DFT results

Formula, Space group, System, Theory, Computed Kohn–Sham gap in the local-density approximation (LDA) [eV]
B6LiSi7, Cmce, compare: mixture, DFT (LDA), 0.00
As2GeSn2, R-3m, compare: mixture, DFT (LDA), 0.00